Simulation summary

With DD-PBE0, we obtain for substitutional Cl at the O site in low-density amorphous InGaZnO$_{4}$ (ρ = 4.75 g/cm³) (at an O site originally bonded to Ga at 1.80 Å, Zn at 1.91 Å, Zn at 2.10 Å, Fermi level at the conduction band minimum, against ½Cl2 and ½O2) (remark: a learned potential made the glass; not checked against measurements; one site in one model) a ΔE$_{f}$ (charge +1) of 1.81 eV and a ΔE$_{f}$ (charge -1) of 1.41 eV. Calculations on Pt(OH)⁻ formation by electron attachment to gas-phase PtO(OH) with loss of a neutral oxygen atom with ωB97M-V//ωB97X-D3(BJ) (remark: not checked against measurements) yield a minimum energy thermochemically required for the reaction at 0 K of 2.41 eV. With r2SCAN meta-GGA, we obtain for an O atom (bonded to 1 In and 2 Ga; 3.23 Å from the defect) at an O vacancy holding two H (charge 0; as two H on metals; the missing O was bonded to 4 In; nearest metals In at 2.1 Å, In at 2.2 Å, In at 2.6 Å, In at 2.6 Å and In at 3.3 Å) in In-Ga-Zn oxide (amorphous, 4:2:3 metal atomic ratio) (remark: not checked against measurements; a learned potential made the glass; with the core hole its sign may differ) an initial-state O 1s core-level binding energy shift relative to the O average in the defect-free film of -0.30 eV and an initial-state O 1s core-level binding energy shift relative to the same atom in the defect-free structure of -0.26 eV. Calculations on [AlF(H$_{2}$O)$_{5}$]²⁺(aq) ⇌ [AlF(OH)(H$_{2}$O)$_{4}$]⁺(aq) + H⁺(aq) with PBE0-D3(BJ)/SMD//B3LYP-D4 with 12 explicit outer waters (remark: the same calculation in ωB97M-V/SMD missed its lab check; the method's mean absolute error on like measurements is 2.2 log units) yield a pKa (25 °C) of 4.0. Calculations on SiH3Cl adsorbed on bare NiAl(110) (coverage 1.08 per nm², intact) with r2SCAN+rVV10 (remark: partly dissociated, with a bond stretched by over 18%; at best metastable, as a reacted form is lower in r2SCAN+rVV10) yield a shortest bond length between an Si atom of the adsorbate and an Ni atom of the surface of 2.27 Å, a shortest bond length between an H atom of the adsorbate and an Ni atom of the surface of 1.53 Å, a largest change in Si–H bond distance upon adsorption of 0.309 Å and a largest change in Si–Cl bond distance upon adsorption of 0.048 Å. With RPBE + a Boltzmann size-effect model, we obtain for L12 ZrAl$_{3}$ (averaged over orientations, single crystal with fully diffuse surfaces) (remark: not checked against measurements; its bulk resistivity comes from a calculation that missed its lab check) a ρ(295 K) of a square wire, w = h = 5 nm of 29.2 micro-ohm cm, a ρ(295 K) of a square wire, w = h = 10 nm of 19.6 micro-ohm cm, a ρ(295 K) of a square wire, w = h = 20 nm of 14.7 micro-ohm cm and a ρ(295 K) of a square wire, w = h = 50 nm of 12.0 micro-ohm cm. Calculations on the band of the antisymmetric C-H stretch of CH3 bonded to N (the 2nd highest in wavenumber of 4 such; one mode per cell) at the reacting site after the step Hf(NEtMe)4 → Hf(NEtMe)3* + NEtMe* on bare α-quartz SiO2(0001), closed by siloxane bridges (1.4 nm² cell) with r2SCAN+rVV10 (remark: such values missed their lab check in r2SCAN+rVV10; the product may have lower forms) yield a ν̃_harm of 3161 cm-1, a band position with Morse anharmonic correction of 3034 cm-1 and a harmonic wavenumber after deuteration (H → D) of 2339 cm-1. With RPBE//rev-vdW-DF2, we obtain for SiCl$_{2}$CH$_{3}$* dissociation into CH$_{3}$* and SiCl$_{2}$* on Ni(111) (remark: not checked against measurements) a ΔE$_{r}$ (each adsorbed species calculated separately) of 0.25 eV. Calculations on an O atom (bonded to 1 In and 2 Ga at 1.84 to 2.11 Å) in In-Ga-Zn oxide (amorphous, 1:3:2 metal atomic ratio) (defect-free, quenched sample 5) with HSE06 on r2SCAN geometries (remark: such values missed their lab check; a learned potential made the glass) yield an oxygen-17 quadrupolar coupling C_Q of 5.57 MHz. With scalar-relativistic PBE0, we obtain for an isolated pair of neutral H and Cu atoms (lowest electronic state found, head-on collision, by centre-of-mass energy) (remark: not checked against measurements) a r$_{min}$(E = 1 eV) of 0.986 Å, a r$_{min}$(E = 3 eV) of 0.915 Å, a r$_{min}$(E = 10 eV) of 0.773 Å, a r$_{min}$(E = 30 eV) of 0.601 Å, a r$_{min}$(E = 100 eV) of 0.4185 Å and a r$_{min}$(E = 300 eV) of 0.2813 Å. With optB88-vdW//rev-vdW-DF2, we obtain for the reaction AlBrCl* → AlBr* + Cl* on Al-terminated γ-TiAl(110) (remark: the same calculation in rev-vdW-DF2 missed its lab check) an E$_{a}$ from the adsorbed reactant of 0.32 eV. Calculations on the aqueous cleavage of the Sn-O bond of Sn(OH)3-OSn(OH)2CH3 (a cluster model of a tin-oxo resist) by F⁻ (3 further explicit waters, etchant at 1 mol/L, a path on which the metal first binds the new group) with ωB97M-V/SMD//B3LYP-D4 (remark: this method missed its lab check; the metal has fewer neighbors than in many solids, so may react far more easily than its film; the metal may hold too few waters; ωB97M-V's barriers on metals are below measured ones; forms with a further bridge, which can be much lower, were left out) yield a gas-phase electronic contribution to the activation free energy at 25 °C of 31.4 kJ mol⁻¹, a solvation contribution to the Gibbs free energy of activation (implicit solvent, 25 °C) of 16.8 kJ mol⁻¹, a ZPE contribution to ΔG‡ at 25 °C of 1.4 kJ mol⁻¹, a thermal enthalpy correction to ΔG‡ (excluding ZPE) at 25 °C of -2.5 kJ mol⁻¹ and a −TΔS contribution to ΔG‡ at 25 °C of 3.4 kJ mol⁻¹. Calculations on the gas-phase dissociation HtBu-amd → (CH3)2CNC(CH3)NHC(CH3)3 + CH3 (parent molecule: N,N'-di-tert-butylacetamidine) with ωB97M-V//ωB97X-D3(BJ) (remark: not checked against measurements) yield a dissociation energy at 0 K of 3.16 eV. Calculations on Pb on Ga's site in zinc-blende GaAs (F-43m) (charge +1, no free-carrier scattering, 1e20 defects/cm³) with r2SCAN + T-matrix and Boltzmann transport (remark: this method missed its lab check on dopants that give free carriers; the defect's scattering is probably a little low) yield a phonon thermal conductivity degradation (T = 300 K) of 44 % and an increase in inverse thermal conductivity at 300 K of 18 m K/kW. With HSE06 ΔSCF on r2SCAN+rVV10 geometries, we obtain for a surface Zr atom (bonded to 6 O, and to N of the adsorbate; 1.2 Å below the adsorbate-free surface's top heavy atom) beside intact adsorbed SiMe3(NHSiMe3) on hydroxylated monoclinic ZrO$_{2}$($\bar{1}$11) surface (4.5 bridging OH/nm²) (coverage 0.75 per nm²) (remark: its lab check passed, but had no case like this; its calibration, in a metal, may not carry over; a bond of the surface opens; less sure for a transition metal in a compound) a Zr 3d5/2 core ionization energy (relative to the vacuum level of the surface with no adsorbate, calibrated using one experimental peak) of 186.40 eV. Calculations on gadolinium-doped Hf$_{0.5}$Zr$_{0.5}$O$_{2}$ in the polar Pca2_1 phase, Gd on 6.25% of cation sites with compensating V_O on 1.56% of O sites ((111) film at +3% biaxial strain, one quasi-random Hf15Zr15Gd2O63 cell, uniform polarization reversal with oxygen crossing the cation planes, through Pbcm) with HSE06 on r2SCAN+rVV10 geometries (remark: 4f levels left out) yield a computed energy band gap (at the transition state) of 5.0 eV. With r2SCAN+rVV10, we obtain for the reaction Si-O + HCl → Si-Cl + H-O of one molecule with one Si-O bond in Si$_{30}$C$_{10}$O$_{55}$H$_{30}$ supercell representing OSG (SiCOH) with 1 terminal methyl per 3 Si (at one 1.62 Å bond picked as typical, with the attacked Si bonded to 4 O, and the leaving O to 2 Si at an angle of 132° to the bond) (remark: the glass is a bond-switching model; the highest of 2 saddles) a zero-point energy correction to the transition-state energy relative to the free gas and the empty glass of 0.11 eV. Calculations on cleavage along a (0001) plane doped with Ga at Co sites in Co (#194) (4.78 Ga per nm² or 1 per 4 primitive cells of the plane, neutral cell, cut between atomic planes 1.98 Å apart) with r2SCAN on rescaled PBEsol geometries (remark: the same calculation in PBEsol missed its lab check) yield a change in relaxed ideal work of fracture per Ga atom (energy at the new surface minus that in the bulk, negative if embrittling) of -0.97 eV and a change in relaxed work of separation ΔW$_{sep}$/W$_{sep}$,0 relative to the pure crystal of -16.8 %. With r2SCAN on r2SCAN+rVV10 geometries, we obtain for the reaction Hf-O + H2 → Hf-H + H-O of one molecule with one Hf-O bond in amorphous HfO2 (at one 2.35 Å bond picked for a low transition state, with the attacked Hf bonded to 6 O, and the leaving O to 3 Hf at angles of 101° and 139° to the bond) (remark: not checked against measurements; a learned potential made the glass; the search is unsure in glasses with a metal) an encounter complex energy relative to the infinitely separated molecule and glass of 0.58 eV. With HSE06 on r2SCAN geometries, we obtain for an In atom (bonded to 5 O; to 6 O without the defect; 2.82 Å from the defect) at an O vacancy (charge +2; the missing O was bonded to 2 In and 2 Zn; nearest metals Zn at 2.3 Å, In at 2.6 Å, Zn at 2.8 Å, In at 2.8 Å and Ga at 3.1 Å) in In-Ga-Zn oxide (amorphous, 5:1:3 metal atomic ratio) (remark: such values missed their lab check, which had only other elements; a learned potential made the glass; includes a lasting rearrangement of the glass; the sign means little, as η is near 1) a ¹¹⁵In NMR quadrupolar coupling parameter C_Q of 180 MHz. With r2SCAN-D4//rev-vdW-DF2, we obtain for solid Mg(C5Me5)2 (molecular crystal, space group P21/c, 6 formula units per primitive cell) (remark: the same calculation in rev-vdW-DF2 missed its lab check on differences between like compounds) a sublimation energy excluding zero-point and thermal contributions of 98.2 kJ mol⁻¹, a heat of sublimation at 298 K (approximated as static energy − 2RT) of 93.3 kJ mol⁻¹ and a ΔE$_{disp}$ (D4 part of the static sublimation energy) of 66.7 kJ mol⁻¹. With r2SCAN+rVV10, we obtain for the band of the antisymmetric N-H stretch of weakly hydrogen-bonded NH2 bonded to Si (5 modes per cell) at the reacting site after the step N-H* + MoCl5 → N-MoCl4* + HCl on β-Si3N4(0001) with 6.0 NH2 and 6.0 NH per nm² (1.5 nm² cell) (remark: such values missed their lab check in r2SCAN+rVV10; the product may have lower forms) a minimum harmonic wavenumber among the band's modes of 3585 cm-1 and a maximum harmonic wavenumber among the band's modes of 3622 cm-1. With r2SCAN meta-GGA, we obtain for substitutional Ge on the N site (GeN) in wurtzite GaN (net spin 1 μB at charge +4 and 2 μB at charge +3, in a metastable form at charge +4) (remark: it has rearranged away from the named sites; one charge is never the lowest (negative U); the same atoms are lower as another defect; the spin is unsure; a lower electronic state was found; one vibration describes it poorly; one charge would lose its carrier to a band; from an extrapolated curve; such barriers missed their lab check, and real ones can be far lower) a classical electron trapping barrier from configuration-coordinate potential energy curves, defect charge +4 before capture of 0.31 eV. With transition-state theory on rev-vdW-DF2//r2SCAN+rVV10, we obtain for the reaction Mo(PhEt)2 → Mo(PhEt)* + PhEt* (Mo(PhEt)2 = bis(ethylbenzene)molybdenum) at a full inhibitor layer of 3-hexyne (bound by hexyne → C6H9* + ½ H2; 3.3 per nm²) on clean Mo(110) (1.54 nm² cell, gas at 10 Pa) (remark: not checked against measurements; a surface atom is drawn up, over an unknown barrier; from a constrained structure, not a true saddle; its electronic state is in doubt; the inhibitors move aside, over an unknown barrier; with estimated vibrations) a log10(k/s⁻¹) from the adsorbed state at 250 °C of -69.6. Calculations on t-ZrO$_{2}$:Zn (P42/nmc) with 3.12% Zn on the cation sublattice and 1.56% charge-compensating V_O on the O sublattice (clamped to the polar phase's (111) plane at +2% biaxial strain, in its own lowest orientation, one quasi-random Zr31ZnO63 cell) with r2SCAN+rVV10 (remark: not checked against measurements; the tetragonal cell is distorted, and is tetragonal only on average) yield a mean high-frequency relative permittivity of 4.99. With r2SCAN meta-GGA, we obtain for a Si monovacancy complexed with substitutional B on the Si site (VSi–BSi) in zincblende Si$_{0.5}$Ge$_{0.5}$ (an ordered alloy, in its lowest form at each charge) (remark: not checked against measurements) a lowest eigenvalue of the elastic dipole tensor in charge state 0 (positive for lattice expansion) of -18.1 eV, a middle principal value of the elastic dipole tensor P$_{ij}$ at q = 0 (positive = expands the crystal) of -11.3 eV and a largest eigenvalue of the defect force-dipole tensor at charge 0 (positive when the defect expands the lattice) of -8.2 eV. With HSE06 hybrid DFT, we obtain for substitutional F (FC) in cubic diamond (C) (charge -2, spin 1/2, about Cs symmetry, nucleus: F with 1 C at 1.31 Å, part of the defect, 1.97 Å from the atom with the most spin) (remark: in a test radical the isotropic part was over 25% off the all-electron value) a principal value of A(¹⁹F) with the smallest magnitude of 4.53 MHz, a ¹⁹F principal hyperfine coupling constant (intermediate in magnitude) of -7.12 MHz, a principal value of A(¹⁹F) with the largest magnitude of 337 MHz and a core-electron contribution A$_{1c}$ to the ¹⁹F Fermi contact term of -89.3 MHz. With ωB97M-V/SMD//B3LYP-D4 with 12 explicit outer waters, we obtain for [RuBr(H$_{2}$O)$_{5}$]²⁺(aq) (octahedral, doublet) a net IAO charge on the outer-sphere waters of 0.81 e. Calculations on hydrogen interstitial defect in a-In-Ga-O, In/Ga = 3/1 (180-atom sample no. 4) with r2SCAN meta-GGA (remark: a learned potential made the glass; not checked against measurements; the RPA puts such levels lower in energy; the trap may ionise in a larger cell) yield an E$_{CBM}$ − ε(+1/-1), each charge state in its own ground-state site of -1.03 eV. With rev-vdW-DF2, we obtain for the reaction Ru(dmbd)* → Ru(CH3C(CH2)C(CH2)CH2)* + H* on Al-terminated RuAl(100) (dmbd: 2,3-dimethylbutadiene) (remark: the barrier may be too low, as DFT didn't follow the whole path) a C-H bond length in the transition state (breaking bond) of 1.58 Å, an absolute value of the transition-state imaginary frequency, frozen slab of 857 cm-1, a net charge on the adsorbate at the saddle point (Bader partitioning) of -1.79 e and a ΔE$_{ZPE}$‡ for the forward reaction of -0.15 eV. Calculations on Ga in place of one Si atom 3.5 Å below the Ni-terminated δ-Ni2Si(100) surface (axes b < a < c) with RPBE on rescaled rev-vdW-DF2 geometries (remark: the same calculation in rev-vdW-DF2 missed its lab check on pure metals; the clean slab may be magnetic) yield a substitution energy of Ga for Si (Ga referenced to gas-phase GaH$_{3}$ minus 3/2 H$_{2}$, Si to solid Si) of -0.54 eV. Calculations on a free pair of neutral fluorine and yttrium atoms (lowest electronic state found) with scalar-relativistic r2SCAN yield an energy spacing of the two most stable electronic configurations identified at an interatomic distance of 1.2 Å of 0.35 eV, an energy spacing of the two most stable electronic configurations identified at an interatomic distance of 1.3 Å of 0.51 eV, an energy spacing of the two most stable electronic configurations identified at an interatomic distance of 1.4 Å of 0.57 eV, an energy spacing of the two most stable electronic configurations identified at an interatomic distance of 1.5 Å of 0.55 eV and an energy spacing of the two most stable electronic configurations identified at an interatomic distance of 1.6 Å of 0.49 eV.